Simulation summary

We ran DFT-PBEsol on the (100) face of tetragonal BaCo2Ge2 (I4/mmm) (5.9-Å-thick slab) and found that its surface energy is 1.23 J/m^2.
We ran DFT-PBEsol on the (110) face of tetragonal CrNi5Zn4 (P4/mmm) (3.6-Å-thick slab) and found that its surface energy is 2.08 J/m^2.